Calculated properties

Within scalar-relativistic r2SCAN, the phosphorus–nickel neutral-atom pair in isolation (lowest electronic state found, positive when Ni carries the partial positive charge) is found to have an electric dipole moment at an internuclear distance of 0.5 Å of 2.00 D, an electric dipole moment at an internuclear distance of 0.6 Å of 3.25 D, an electric dipole moment at an internuclear distance of 0.7 Å of 5.54 D, an electric dipole moment at an internuclear distance of 0.8 Å of -0.20 D, an electric dipole moment at an internuclear distance of 0.9 Å of -0.35 D and an electric dipole moment at an internuclear distance of 1 Å of -0.06 D.
gaseous Hf(cyclo[NSiH2NHSiH2])(N(CH3)2)2Cp was studied in ωB97X-D3(BJ), where its molecular dipole moment equals 0.91 D.
gaseous SnH2(thf) (name: dihydrido(tetrahydrofuran)tin) was studied in ωB97M-V without VV10//ωB97X-D3(BJ), where its molecular dipole moment equals 4.49 D.
Within rev-vdW-DF2, gaseous Sn(OCH2tBu)2 (from the crystal with space group P1, 2 formula units per primitive cell) is found to have a molecular dipole moment of 1.75 D, a minimum harmonic wave number of 26 cm-1 and a d_avg(Sn–O) of 2.008 angstrom.
gaseous SnH3(OH) was studied in PBE0-D3(BJ), where its dipole moment μ equals 1.69 D, its E_HOMO equals -8.26 eV, its calculated H-L gap equals 7.51 eV, its ZPVE equals 86.5 kJ mol⁻¹, its standard molar entropy S°_m(298 K) equals 287 J/(mol K) and its harmonic wavenumber of the strongest infrared band equals 1935 cm-1.
gaseous SbMe2(NMe2) was studied in PBE0-D3(BJ), where its dipole moment μ equals 0.79 D, its E_HOMO equals -6.00 eV, its calculated H-L gap equals 5.72 eV, its ZPVE equals 403.8 kJ mol⁻¹, its standard molar entropy S°_m(298 K) equals 421 J/(mol K) and its harmonic wavenumber of the strongest infrared band equals 2947 cm-1.
gaseous SrH2 was studied in PBE0-D3(BJ), where its dipole moment μ equals 6.04 D, its E_HOMO equals -5.42 eV, its calculated H-L gap equals 3.77 eV, its ZPVE equals 16.5 kJ mol⁻¹, its standard molar entropy S°_m(298 K) equals 233 J/(mol K) and its harmonic wavenumber of the strongest infrared band equals 1176 cm-1.
Within rev-vdW-DF2, gaseous Ni(C13H14) (C13H14 has SMILES c1c[cH-]c(CCCc2ccc[cH-]2)c1) (from the crystal with space group P21/c, 4 formula units per primitive cell) is found to have a molecular dipole moment of 0.73 D and a d_avg(Ni–C) of 2.162 angstrom.
gaseous Zn(C5Me5)2 was studied in PBE0-D3(BJ), where its dipole moment μ equals 1.42 D, its E_HOMO equals -5.14 eV, its calculated H-L gap equals 4.48 eV, its ZPVE equals 1161.2 kJ mol⁻¹, its standard molar entropy S°_m(298 K) equals 737 J/(mol K) and its harmonic wavenumber of the strongest infrared band equals 3034 cm-1.
gaseous [GaH2(OEt)]2 was studied in PBE0-D3(BJ), where its dipole moment μ equals 0.05 D, its E_HOMO equals -7.61 eV, its calculated H-L gap equals 7.25 eV, its ZPVE equals 448.5 kJ mol⁻¹, its standard molar entropy S°_m(298 K) equals 468 J/(mol K) and its harmonic wavenumber of the strongest infrared band equals 695 cm-1.
Within scalar-relativistic r2SCAN, the cobalt–palladium neutral-atom pair in isolation (lowest electronic state found, positive when Pd carries the partial positive charge) is found to have an electric dipole moment at an internuclear distance of 1.3 Å of -0.07 D, an electric dipole moment at an internuclear distance of 1.4 Å of -0.29 D, an electric dipole moment at an internuclear distance of 1.5 Å of -0.19 D, an electric dipole moment at an internuclear distance of 1.6 Å of 0.00 D, an electric dipole moment at an internuclear distance of 1.8 Å of 0.10 D and an electric dipole moment at an internuclear distance of 2 Å of -0.01 D.
Within ωB97M-V without VV10//ωB97X-D3(BJ), gaseous ReI2 (name: rhenium diiodide) is found to have a molecular dipole moment of 0.00 D.
Within ωB97M-V without VV10//ωB97X-D3(BJ), gaseous AsBr3 (name: arsenic tribromide) is found to have a molecular dipole moment of 1.29 D.
Within scalar-relativistic r2SCAN, the potassium–titanium neutral-atom pair in isolation (lowest electronic state found, positive when Ti carries the partial positive charge) is found to have an electric dipole moment at an internuclear distance of 0.2 Å of -1.92 D, an electric dipole moment at an internuclear distance of 0.25 Å of -1.35 D, an electric dipole moment at an internuclear distance of 0.3 Å of -1.69 D, an electric dipole moment at an internuclear distance of 0.35 Å of -1.67 D, an electric dipole moment at an internuclear distance of 0.4 Å of 1.26 D and an electric dipole moment at an internuclear distance of 0.45 Å of 2.44 D.
gaseous SnCl3(NCO) was studied in PBE0-D3(BJ), where its dipole moment μ equals 0.88 D, its E_HOMO equals -9.31 eV, its calculated H-L gap equals 6.27 eV, its ZPVE equals 44.7 kJ mol⁻¹, its standard molar entropy S°_m(298 K) equals 425 J/(mol K) and its harmonic wavenumber of the strongest infrared band equals 2346 cm-1.
Within PBE0-D3(BJ), gaseous Al(CH3CH(CH2)CH3)I2 is found to have a permanent dipole moment of 2.19 D, an E_HOMO of -7.56 eV, a calculated H-L gap of 6.17 eV, a zero-point vibrational energy of 323.4 kJ mol⁻¹ and a S° at 298 K of 455 J/(mol K).
gaseous Yb(bipy)(S2CNEt2)3 (from the crystal with space group P21/c, 4 formula units per primitive cell) was studied in rev-vdW-DF2, where its molecular dipole moment equals 4.83 D, its d_avg(Yb–S) equals 2.772 angstrom and its d_avg(Yb–N) equals 2.454 angstrom.
gaseous AsCl2(NEt2) was studied in PBE0-D3(BJ), where its dipole moment μ equals 3.53 D, its E_HOMO equals -7.15 eV, its calculated H-L gap equals 5.91 eV, its ZPVE equals 373.5 kJ mol⁻¹, its standard molar entropy S°_m(298 K) equals 448 J/(mol K) and its harmonic wavenumber of the strongest infrared band equals 351 cm-1.
gaseous Ni(NH2NH)(acac) (acac: acetylacetonate) was studied in ωB97X-V, where its molecular dipole moment equals 2.49 D.
the krypton–tungsten neutral-atom pair in isolation (lowest electronic state found, positive when W carries the partial positive charge) was studied in scalar-relativistic r2SCAN, where its electric dipole moment at an internuclear distance of 1.4 Å equals -0.26 D, its electric dipole moment at an internuclear distance of 1.5 Å equals -0.40 D, its electric dipole moment at an internuclear distance of 1.6 Å equals -0.62 D, its electric dipole moment at an internuclear distance of 1.8 Å equals -1.22 D, its electric dipole moment at an internuclear distance of 2 Å equals -1.94 D and its electric dipole moment at an internuclear distance of 2.2 Å equals -3.72 D.
Within ωB97M-V without VV10//ωB97X-D3(BJ), gaseous CoOBr2 (name: dibromooxocobalt) is found to have a molecular dipole moment of 0.67 D.
Within scalar-relativistic r2SCAN, the nitrogen–rhodium neutral-atom pair in isolation (lowest electronic state found, positive when Rh carries the partial positive charge) is found to have an electric dipole moment at an internuclear distance of 0.15 Å of -0.84 D, an electric dipole moment at an internuclear distance of 0.2 Å of -0.44 D, an electric dipole moment at an internuclear distance of 0.25 Å of -0.26 D, an electric dipole moment at an internuclear distance of 0.3 Å of -0.21 D, an electric dipole moment at an internuclear distance of 0.35 Å of -0.35 D and an electric dipole moment at an internuclear distance of 0.4 Å of 1.94 D.
Within PBE0-D3(BJ), gaseous FeCl (remark: a ground state's spin is unsure) is found to have a dipole moment μ of 4.27 D, an E_HOMO of -5.61 eV, a calculated H-L gap of 2.37 eV, a ZPVE of 2.5 kJ mol⁻¹, a standard molar entropy S°_m(298 K) of 249 J/(mol K) and a harmonic wavenumber of the strongest infrared band of 417 cm-1.
the neon–cobalt neutral-atom pair in isolation (lowest electronic state found, positive when Co carries the partial positive charge) was studied in scalar-relativistic r2SCAN, where its electric dipole moment at an internuclear distance of 0.15 Å equals 0.47 D, its electric dipole moment at an internuclear distance of 0.2 Å equals 1.02 D, its electric dipole moment at an internuclear distance of 0.25 Å equals 1.15 D, its electric dipole moment at an internuclear distance of 0.3 Å equals 0.97 D, its electric dipole moment at an internuclear distance of 0.35 Å equals 1.61 D and its electric dipole moment at an internuclear distance of 0.4 Å equals 0.95 D.
Within scalar-relativistic r2SCAN, the magnesium–scandium neutral-atom pair in isolation (lowest electronic state found, positive when Sc carries the partial positive charge) is found to have an electric dipole moment at an internuclear distance of 0.45 Å of -0.47 D, an electric dipole moment at an internuclear distance of 0.5 Å of 2.62 D, an electric dipole moment at an internuclear distance of 0.6 Å of 3.15 D, an electric dipole moment at an internuclear distance of 0.7 Å of 3.27 D, an electric dipole moment at an internuclear distance of 0.8 Å of 2.95 D and an electric dipole moment at an internuclear distance of 0.9 Å of 2.10 D.
gaseous Si(O)MeCl (name: chloro(methyl)oxosilicon) was studied in ωB97M-V without VV10//ωB97X-D3(BJ), where its molecular dipole moment equals 4.36 D.
gaseous TiCl2(NH2) (name: amidodichlorotitanium) was studied in ωB97M-V without VV10//ωB97X-D3(BJ), where its molecular dipole moment equals 2.84 D.
Within ωB97X-D3(BJ), gaseous NiHCl3 (remark: a species has a lower, rearranged form) is found to have a molecular dipole moment of 1.13 D.
gaseous CuCp(CNMe) (name: (cyclopentadienyl)(methyl isocyanide)copper) was studied in ωB97M-V without VV10//ωB97X-D3(BJ), where its molecular dipole moment equals 6.89 D.
the bromine–silver neutral-atom pair in isolation (lowest electronic state found, positive when Ag carries the partial positive charge) was studied in scalar-relativistic r2SCAN, where its electric dipole moment at an internuclear distance of 2.2 Å equals 4.55 D.
gaseous [GaMe2F]2 was studied in PBE0-D3(BJ), where its dipole moment μ equals 0.00 D, its E_HOMO equals -7.76 eV, its calculated H-L gap equals 7.36 eV, its ZPVE equals 391.2 kJ mol⁻¹, its standard molar entropy S°_m(298 K) equals 503 J/(mol K) and its harmonic wavenumber of the strongest infrared band equals 426 cm-1.
Within PBE0-D3(BJ), gaseous SiBr2(CH3)2 is found to have a permanent dipole moment of 2.40 D, an E_HOMO of -8.18 eV, a calculated H-L gap of 7.76 eV, a zero-point vibrational energy of 201.2 kJ mol⁻¹ and a S° at 298 K of 382 J/(mol K).